First-principles data

crystal  symmetry  method  result
Ni2AuAl2  P4/mbm  r2SCAN  450 nm reflectance 55 %; 550 nm reflectance 55 %; 633 nm reflectance 55 %; 650 nm reflectance 53 %
La2Rh12Si7  P-6  r2SCAN  cell volume per atom 15.2 Å^3/atom